First-principles data

[DD-r2SCAN] monoclinic HfO2 [P21/c], interstitial W, net spin 0 μB at charge +4 and 1 μB at charge +3 (remark: the spin is unsure; a lower electronic state was found; an unsure charge correction; the host also self-traps holes; such barriers missed their lab check, and real ones can be far lower): classical hole capture barrier at charge +3 from the configuration coordinate diagram = 0.81 eV, Marcus hole-capture barrier, q = +3 = 0.73 eV
[DFT (r2SCAN)] Si (elemental silicon), F_i–As_Si complex, M_tot = 0 μ_B at q = +2, M_tot = 1 μ_B at q = +1 (remark: one charge is never the lowest (negative U); the pair isn't bound at some charges; such barriers missed their lab check, and real ones can be far lower): classical hole capture barrier at charge +1 from the configuration coordinate diagram = 0.04 eV